DFT results

AM05 gives B2 cobalt aluminide (+3% biaxial (111) strain at constant perpendicular cell length) (remark: without LO-TO splitting) a top optical phonon of 340 cm-1.
r²SCAN predicts that SrZnGa4 (P6/mmm) has a resistivity times mean free path, ρλ (along c) of 20.79 10⁻¹⁶ Ω m².
GGA-PBEsol predicts that Cr3Ru (Immm) has a density of states within about 0.2 eV of the Fermi level of 1.087 states/eV per atom, a mean Fermi velocity of 3.281 10⁵ m/s, a shear modulus (Hill average) of 128.1 GPa, a Young's modulus (Hill average) of 335.3 GPa, a Poisson's ratio (Hill average) of 0.309 and a longitudinal speed of sound in a polycrystal of 7.165 km/s.
OFR2 gives PtSn2Se6 (P-31m) (remark: doubtful: it includes the strain energy of another functional's geometry) an energy of formation of -0.45 eV/atom.
PET-OMAD-S (machine-learned potential) predicts that Ba2CdIn (Fm-3m) has an energy of formation of -0.35 eV/atom.
HSE06+D3 predicts that hafnium tungstate (HfW2O8) (P-3m1) (biaxially strained by +1.6% in the (0001) plane) (remark: without LO-TO splitting) has a top optical phonon of 1068 cm-1.
r²SCAN gives LiRbGeF6 (P312) (remark: doubtful) a hole mass (harmonic mean over directions) of 8.222 m_e.
GGA-PBEsol predicts that ZnSnS2 (C2) has a density of 4.663 g/cm³, a mean distance to the nearest neighbour of 2.422 Å, a lattice constant a of 6.028 Å, a lattice constant b of 4.828 Å, a lattice constant c of 6.287 Å and a β of the conventional cell of 104.9 °.
DFT-LDA gives BiCu2LaO2Se2 (P4mm) (remark: without LO-TO splitting) a top optical phonon of 445 cm-1.
HSE predicts that SrCa5P3At3 (Cm) (at 6 GPa) has a computed smallest direct gap of 2.441 eV.
r²SCAN+D3(BJ)-ATM predicts that calcium magnesium oxide (CaMgO2) (Pmmn) has a mean electronic relative permittivity of 3.370 and a long-wavelength refractive index (mean over directions) of 1.836.
PET-OMat-S+D3(BJ) (machine-learned potential) gives Ga2MoWO8F2 (P-4m2) (+1.6% uniaxial strain along [100]) an energy relative to the unstrained cell of 1.698 meV/atom and a uniaxial stress, positive in tension of 2.575 GPa.
GGA-PBEsol predicts that Zn2MgF6 (P-31m) has a volume of 11.2 Å³/atom.
r²SCAN gives Ta3Nb5Pt2 (Amm2) (+3.6% shear strain between [010] and [100]) (remark: without LO-TO splitting) a top optical phonon of 238 cm-1.
HSE gives Sn3TiS5Se3 (P3m1) a mean electron mass of 0.51 m_e.
HSE predicts that VNbCuO6 (P1) has a volume of 14.3 Å³/atom.
GW (G0W0 from r²SCAN) predicts that HfCu2BaS4 (I222) (ε_[100] = +1.2%, uniaxial) has a computed smallest direct gap of 2.457 eV.
r²SCAN predicts that RbLaIn2Cl6 (R3) (+1.6% biaxial strain in the (10-10) plane, other dimensions held) has an energy relative to the unstrained cell of 1.117 meV/atom and a mean in-plane stress, positive in tension of 0.296 GPa.
PET-OMAD-S (machine-learned potential) predicts that MoLa6S12 (R-3) has an elastic constant C44 of 10.34 GPa, a Poisson's ratio (Hill average) of 0.354, a longitudinal speed of sound in a polycrystal of 3.480 km/s, a transverse speed of sound in a polycrystal of 1.653 km/s and an elastic Debye temperature of 188.3 K.
HSE predicts that Zn2NiCuSr (Cmcm) (with the lattice vectors of SrNiAuZn2) has a density of states within about 0.2 eV of the Fermi level of 0.416 states/eV per atom.
GGA-PBEsol gives ZrHf3O8 (Pm) a mean electronic relative permittivity of 5.906 and a long-wavelength refractive index (mean over directions) of 2.430.
HSE gives MoRu4Nb3 (P4/mmm) (remark: doubtful: it includes the strain energy of another functional's geometry) an energy of formation of -0.15 eV/atom.
HSE12s gives Ag2SrSe2 (P-3m1) (with the lattice vectors of SrAg2S2) a computed smallest direct gap of 1.780 eV.
WC predicts that InAgCa (I4/mmm) (with the lattice vectors of CaMgIn) has a computed band gap of 0.00 eV.
GGA-PBEsol predicts that AuK3C4N4 (R3c) has a static permittivity of 6.2.
rSCAN predicts that RhRuHfMg (F-43m) has a volume of 15.8 Å³/atom.
PBEsol+DMFT gives Ti2ZrHfN2 (Pm) a computed band gap of 0.00 eV.
GGA-PBEsol gives Sn3FeTi2 (Cmmm) (remark: not the ground state) a density of states within about 0.2 eV of the Fermi level of 0.761 states/eV per atom, a spin polarisation near the Fermi level of 20.10 %, a shear modulus (Hill average) of 48.58 GPa, a Young's modulus (Hill average) of 125.0 GPa, a largest spin moment on one atom of 1.630 μB and a Poisson's ratio (Hill average) of 0.287.
BEEF-vdW predicts that SnGe3Si6 (Imm2) (+1.5% biaxial strain in the (100) plane) has a lowest optical phonon at the zone centre (negative if imaginary) of 50.40 cm⁻¹.
r²SCAN predicts that NiFe3Mn4 (P4/mmm) (remark: doubtful: the cells may be in different spin or electronic states, so their differences needn't come from the stated change) has a lattice constant c of 12.15 Å and a mean distance from the Fe site to its 8 nearest neighbours of 2.524 Å.
HSE predicts that AlLaCl6 (Fm-3m) has a computed band gap of 5.16 eV.
LDA+SOC predicts that Mo4CoNb3 (P4/mmm) has a net moment of 0.13 μB/atom.